Computed values

the aqueous cleavage of the Si-As bond of SiH2(OH)-AsH2 (a cluster model of arsenic-doped silicon) by HF with H3O⁺, 3 further explicit waters, etchant at 1 mol/L, its parts already together, associative path by PBE0-D3(BJ)/SMD//B3LYP-D4 (remark: this method missed its lab check) => Gibbs energy of the reactant complex relative to the separated reactants (25 °C) 17.4 kJ/mol, Gibbs energy of the first transition state relative to the separated reactants (Si-F forms and 3 H transfers, 25 °C) 52.5 kJ/mol, Gibbs energy of the first intermediate relative to the separated reactants (adduct, 25 °C) 18.7 kJ/mol, Gibbs energy of the second transition state relative to the separated reactants (H transfer, 25 °C) 49.5 kJ/mol, Gibbs energy of the second intermediate relative to the separated reactants (adduct, 25 °C) 24.2 kJ/mol, Gibbs energy of the third intermediate relative to the separated reactants (adduct, 25 °C) 33.8 kJ/mol
aqueous cleavage of the Si-O bond of Si(OH)2-O in the ring Si(OH)2O(SiH2O)4 (a cluster model of SiO2) by HF with HCl, microsolvated by 3 additional H2O, c(preassociated etchant) = 1 mol/L, associative path by LC-ωPBE-D3(BJ)/SMD//B3LYP-D4 (remark: this method missed its lab check) => Gibbs energy barrier at 25 °C (largest rise from the reactants or any minimum reached first) 59.9 kJ/mol, log10 of the Eyring rate per bond in s⁻¹ (25 °C, 1 mol/L of preassociated etchant) 2.3
amorphous 4:1:1 indium-gallium-zinc oxide, In atom (bonded to 5 O; 3.03 Å from the defect) at interstitial H (charge +1; as a hydroxyl; nearest metals In at 2.6 Å, In at 2.7 Å, In at 2.7 Å, In at 3.0 Å and In at 3.1 Å) by LAK on r²SCAN geometries (remark: such values missed their lab check, which had only other elements; a learned potential made the glass) => quadrupole coupling C_Q of ¹¹⁵In 225 MHz
SiHI2 adsorbed on Si-terminated C54-TiSi2(111) precovered with 4.4 CH3CH(CH3)O per nm², 1.36 nm² cell by r²SCAN+rVV10//rev-vdW-DF2 (remark: the same calculation in rev-vdW-DF2 missed its lab check on clean surfaces; the surface itself rearranges; the layer rearranges into a higher form than its reference, and a lower one may exist; the layer has a lower arrangement that the search missed; the search may have missed a lower arrangement of the layer) => formation energy (against HI(g), SiH4(g) and H2(g)) -0.72 eV, change in adsorption energy from the clean surface (positive if weaker) 1.74 eV
conversion of S(O)₂(OH)(OOH) and SiH(OH)₃ to H₂SO₄ and Si(OH)₄ in an aqueous medium, undissociated solutes at 1 mol L⁻¹ in pure water, no explicit solvent molecules by DLPNO-CCSD(T)/CBS//B3LYP-D4 plus ωB97M-V/SMD solvation (remark: checked against only a few measurements) => Gibbs energy of reaction at 25 °C -477.8 kJ/mol
amorphous Ga-Zn mixed oxide with a molar Ga-to-Zn ratio of 1:1, Zn atom (neighbours O at 1.97, 2.03 and 2.14 Å; H at 1.55 Å; nearest metal Ga at 2.90 Å; 1.55 Å from the defect) at interstitial H (charge -1; as H on metal; nearest metals Zn at 1.6 Å, Zn at 2.2 Å, Zn at 2.4 Å, Zn at 2.8 Å and Ga at 2.8 Å) by HSE06 on r²SCAN geometries (remark: such values missed their lab check; a learned potential made the glass; usually not the lowest form at this charge; includes a lasting rearrangement of the glass; the sign means little, as η is near 1) => quadrupole coupling C_Q of ⁶⁷Zn -31.5 MHz, field-gradient asymmetry η 0.91
Pt₂Al₃ in P3̄m1, unsupported Ø 0.49 nm nanowire with [21̄1̄0] axial orientation, made, 5 atoms per unit cell, composition Al₃Pt₂ by RPBE on rescaled r²SCAN geometries (remark: partly reconstructed from the ideal cut) => density of states at the Fermi level 0.347 states/(eV atom)
ferroelectric Pca2_1 Hf₀.₅Zr₀.₅O₂(001) film sandwiched between O-terminated IrO₂(100) electrodes under short-circuit conditions, 8 cation planes thick, ordered alloy, rutile IrO2 strained to fit the film, abrupt single-domain model, polarization counted from cubic fluorite, with 1/2 O added for each outermost cation at its top interface, polarized toward the top interface by TASK on r²SCAN+rVV10 geometries (remark: the same calculation in HSE06 missed its lab check; an electrode reconstructed) => electron barrier (interface that the polarization points away from) 4.35 eV, electron barrier (interface that the polarization points toward) 5.12 eV, hole barrier (interface that the polarization points away from) 1.04 eV, hole barrier (interface that the polarization points toward) 0.26 eV